Computed values

Crystal	Space group	Functional	Result
NiTaTe<sub>2</sub>	Pmna	r2SCAN+rVV10	electrons per atom (filled shells, Ni 3d) 8.9; band centre from the Fermi level (filled shells, Ni 3d) -2.33 eV; electrons per atom (filled shells, Ta 5d) 4.2; band centre from the Fermi level (filled shells, Ta 5d) -2.93 eV; electrons per atom (filled shells, Te 5s) 1.8; band centre from the Fermi level (filled shells, Te 5s) -11.88 eV
In<sub>7</sub>Ir<sub>2</sub>Ca	I4/mmm	r2SCAN	calculated band gap 0.00 eV